Simulation summary

At the r2SCAN+rVV10 level, F2 on the 2×1 reconstructed Ge(100) surface terminated by one Cl per dimer atom (coverage 0.78 per nm², reacted: split into 2 × F (on Ge), 1 F-F bond opened) (remark: not checked against measurements; other products may be lower) shows a reactive adsorption energy from the gas (negative if exothermic) of -6.53 eV.
At the transition-state theory on rev-vdW-DF2//r2SCAN+rVV10 level, the reaction O-H* + Ru(dmbd)(CO)3 → O-Ru(CO)3(dmbd·H)* (Ru(dmbd)(CO)3 = tricarbonyl(2,3-dimethylbutadiene)ruthenium) on amorphous HfO2 with 6.7 OH/nm² (lateral cell area 1.19 nm², under 10 Pa of gas) (remark: this method missed its lab check on sticking probabilities; a lower path may exist; one patch of a glass that a learned potential made; the product can fall back, so it assumes a further step that takes 1 s; with estimated vibrations) shows a log10 of the net rate per site in s⁻¹, ignoring competing reactions (150 °C) of -16.7, a log10 of the net rate per site in s⁻¹, ignoring competing reactions (250 °C) of -16.3, a log10 of the net rate per site in s⁻¹, ignoring competing reactions (350 °C) of -16.0 and a log10 of the net rate per site in s⁻¹, ignoring competing reactions (450 °C) of -15.7.
At the CCSD(T)//ωB97X-D3(BJ) level, F⁻ formation from gaseous SeO2F2 by electron-induced ion-pair dissociation, leaving a rearranged SeO2F⁺ fragment (remark: not checked against measurements) shows a thermochemical threshold energy at 0 K of 10.93 eV.
At the a collision-limit estimate on ωB97M(2)//PBE0-D3(BJ) level, the gas-phase reaction ZnMe(nBu) → ZnMe + nBu (remark: not checked against measurements) shows a log10 of an upper bound on the high-pressure rate constant in s⁻¹ (200 °C) of -14.0, a log10 of an upper bound on the high-pressure rate constant in s⁻¹ (300 °C) of -8.3 and a log10 of an upper bound on the high-pressure rate constant in s⁻¹ (400 °C) of -4.3.
According to r2SCAN, the (112) coherent twin boundary in niobium (Im-3m) (laterally shifted from the ideal geometry, 3% out-of-plane compression, constant-stress work term included) (remark: not checked against measurements) has a fault energy of 253 mJ/m².
According to PBEsol on r2SCAN geometries, zinc diffusion via vacancies in pentatitanium trisilicide (P63/mcm) (on the Ti sublattice, in a pair with one Ti vacancy) (remark: the same calculation in r2SCAN missed its lab check) has an activation energy of diffusion at a fixed vacancy concentration of 2.31 eV.
According to rev-vdW-DF2//r2SCAN+rVV10, the reaction AlMe2* → AlMe* + Me* (further dissociation; following AlMe3 → AlMe2* + Me*; the grafted Al is bonded to three Mo of the surface) on adsorbate-free Mo(110) (1.12 nm² simulation cell) (remark: not checked against measurements) has a reaction energy of -0.27 eV and a reaction energy (to the product, at the best site found) of -0.70 eV.
At the scalar-relativistic LDA level, an isolated neutral Cl–Sc atom pair (lowest state found, referenced to the free atoms) (remark: not checked against measurements) shows an interaction energy (1 Å apart) of 74.78 eV, an interaction energy (1.1 Å apart) of 49.06 eV, an interaction energy (1.2 Å apart) of 32.31 eV, an interaction energy (1.3 Å apart) of 19.79 eV, an interaction energy (1.4 Å apart) of 11.21 eV and an interaction energy (1.5 Å apart) of 5.255 eV.
According to r2SCAN+rVV10, the reaction O-H* + TiF4 → O-TiF3* + HF (first ligand exchange) on α-cristobalite SiO2(101) surface with 4.9 single silanol groups/nm² (computational cell spanning 1.63 nm^2) has a computed gap of the thin slab with its surface states (before the step) of 6.71 eV, a computed gap of the thin slab with its surface states (at the transition state) of 4.67 eV and a computed gap of the thin slab with its surface states (after the step, with any gaseous product gone) of 4.44 eV.
According to r2SCAN + T-matrix and Boltzmann transport, an interstitial chlorine atom in cubic diamond (carbon) (charge state +1, free-carrier scattering neglected, defect concentration 1 × 10²⁰ cm⁻³) (remark: this method missed its lab check on dopants that give free carriers) has a mean phonon-defect scattering rate (4 THz) of 3.9 ns⁻¹, a mean phonon-defect scattering rate (6 THz) of 280 ns⁻¹, a mean phonon-defect scattering rate (8 THz) of 34 ns⁻¹, a mean phonon-defect scattering rate (12 THz) of 210 ns⁻¹, a mean phonon-defect scattering rate (16 THz) of 150 ns⁻¹ and a mean phonon-defect scattering rate (24 THz) of 170 ns⁻¹.
According to CCSD(T)//ωB97X-D3(BJ), the unimolecular decomposition of PtCl2(g) to PtCl(g) and Cl(g) (remark: not checked against measurements) has a bond dissociation energy at 0 K of 3.56 eV.
According to a collision-limit estimate on PBE0-D3(BJ), the gas-phase reaction TaCl4(SH) → TaCl4 + SH (remark: not checked against measurements) has a log10 of an upper bound on the high-pressure rate constant in s⁻¹ (200 °C) of -12.6, a log10 of an upper bound on the high-pressure rate constant in s⁻¹ (300 °C) of -7.3 and a log10 of an upper bound on the high-pressure rate constant in s⁻¹ (400 °C) of -3.6.
At the ωB97M-V without VV10//ωB97X-D3(BJ) level, gaseous V(OiPr)2 (name: diisopropoxovanadium) shows a dipole moment of 0.14 D.
According to LAK on r2SCAN geometries, an O atom (bonded to 1 In and 2 Ga at 1.82 to 2.19 Å) in amorphous In-Ga-Zn-O (In:Ga:Zn = 2:1:1) (quenched structure 4, no defects) (remark: such values missed their lab check; a learned potential made the glass) has a quadrupole coupling C_Q of ¹⁷O of 3.91 MHz.
According to r2SCAN on r2SCAN+rVV10 geometries, a surface Rh atom (bonded to H and 9 Rh, and to Ge of the adsorbate; 0.1 Å above the adsorbate-free surface's top heavy atom; one of 3 alike) beside reacted GeH4 (split into GeH (on Rh) and 3 × H (on Rh)) on bare Rh(111) (coverage 1.01 per nm²) (remark: other products may be lower) has a Bader charge of Rh (ground state) of -0.13 e and a Bader charge of Rh (with the core hole, counting its charge) of -0.22 e.
According to scalar-relativistic r2SCAN, an isolated neutral Zn–Tc atom pair (lowest state identified, negative values mean the technetium end is negative) has a dipole moment (0.7 Å apart) of 4.37 D, a dipole moment (0.8 Å apart) of 4.75 D, a dipole moment (0.9 Å apart) of 4.82 D, a dipole moment (1 Å apart) of 4.57 D, a dipole moment (1.1 Å apart) of 4.13 D and a dipole moment (1.2 Å apart) of 4.00 D.
According to r2SCAN-D4/SMD//B3LYP-D4, the aqueous reaction HCl + Ge(OH)2(SiH3)2 → GeCl(OH)2(SiH3) + SiH4 (undissociated molecules at 1 mol/L in pure water, no explicit solvent) (remark: checked against only a few measurements) has a Gibbs energy of reaction at 25 °C of -78.2 kJ/mol.
According to HSE06 on r2SCAN geometries, an O atom (bonded to 2 In and 1 Zn; 3.13 Å from the defect) at an O vacancy holding one H (charge -1; as H on metal; the missing O was bonded to 1 Ga and 3 Zn; nearest metals Zn at 1.8 Å, Zn at 1.9 Å, Zn at 2.0 Å, Ga at 3.0 Å and In at 3.3 Å) in amorphous InGaZnO4 (remark: such values missed their lab check; a learned potential made the glass; it may ionize in a larger cell; metals trap two of the electrons, and in HSE06 such forms are almost never as stable as charge +1) has a quadrupole coupling C_Q of ¹⁷O of 4.51 MHz.
According to r2SCAN+rVV10, a free-standing (01-11) film of 6 cation layers cut from hexagonal (P-3m1) La2O3 (orientation referred to a 3.9 Å × 3.9 Å × 6.1 Å cell, 2×1 periodic cell, after adsorption of 3 HCl per 55 Å² on each face) (remark: not checked against measurements; sensitive to the arrangement of H) has a mean bond length of Cl bound to 2 cations (at the face with the lower vacuum level) of 2.93 Å, a mean Bader charge of Cl bound to 2 cations (at the face with the lower vacuum level) of -0.73 e, a mean bond length of Cl bound to 3 cations (at the face with the lower vacuum level) of 2.92 Å, a mean Bader charge of Cl bound to 3 cations (at the face with the lower vacuum level) of -0.73 e, a mean bond length of O bound to 3 cations (at the face with the lower vacuum level) of 2.24 Å and a mean Bader charge of O bound to 3 cations (at the face with the lower vacuum level) of -1.30 e.
At the PBEsol level, a 4-atom Ag cluster on Ir(111) (unreacted with the surface) (remark: the same calculation in r2SCAN+rVV10 missed its lab check) shows an energy of the heaped or upright form less the flat-lying form of 0.60 eV.
According to HSE06 on r2SCAN+rVV10 geometries, layered hexagonal (held flat) AlN with La on 8.33% of the cation sites (clamped to the wurtzite phase's (0001) plane at +1% biaxial strain, one quasi-random Al44La4N48 cell) (remark: not checked against measurements) has a highest filled level relative to the wurtzite film's (aligned at the anions) of 0.77 eV and a lowest empty level relative to the wurtzite film's (aligned at the anions) of 0.16 eV.
At the r2SCAN level, an In atom (bonded to 5 O; 3.48 Å from the defect) at an O vacancy holding one H (charge +1; as H on metal; the missing O was bonded to 3 In and 1 Ga; nearest metals In at 2.2 Å, In at 2.3 Å, Zn at 2.8 Å, In at 2.8 Å and Ga at 3.3 Å) in amorphous In-Ga-Zn-O (In:Ga:Zn = 4:1:1) (remark: such values missed their lab check, which had only other elements; a learned potential made the glass) shows a quadrupole coupling C_Q of ¹¹⁵In of 212 MHz and a field-gradient asymmetry η of 0.81.
At the RPBE level, the Si adatom on Si/Y-terminated CrB-type YSi(001) (ideal cut) (remark: the same calculation in r2SCAN missed its lab check on pure metals' adatoms; this ideal face wouldn't be stable in equilibrium) shows a migration barrier (along [100]) of 1.58 eV and a migration barrier (across [100]) of 1.69 eV.
At the LAK ΔSCF on r2SCAN geometries level, an Al atom (bonded to 8 Ti at 2.69 to 2.86 Å and 1 Hf at 3.00 Å; in the electrode's outer plane) in a stack of monoclinic HfO2(001) between Ti3AlC(001) electrodes (remark: atoms' shifts narrowly missed their lab check; one small model of the interface; the stack's own moments are left out; the frozen core made Al's shifts 12% off in test molecules) shows a core-level Al 2p binding-energy shift (relative to the mean line inside the electrode) of -0.56 eV.